Calculated properties

Formula  Functional  Zero-point energy change on adsorption [eV]  Net Bader charge on the adsorbate [e]  Work function change on adsorption (one adsorbate per 1.12 nm²) [eV]  Highest harmonic wavenumber of the adsorbate [cm-1]
CH3CCH adsorbed on N-terminated ε-TaN(10-11)  rev-vdW-DF2  0.03  -1.27  -0.21  3002